When a substitutional Mg impurity at the Ca site (Mg_Ca) (15-fold site) in Ni₁₂Ca₂P₇ (#174) (1 out of 4) is calculated with r²SCAN, the density of states within about 0.4 eV of the Fermi level is 0.524 states/eV per atom.

We ran optB88-vdW on RhCo7 (P-6m2) and found that its density of states within about 0.4 eV of the Fermi level is 1.183 states/eV per atom, its spin polarisation near the Fermi level is -24.06 % and its largest spin moment on one atom is 1.673 μB.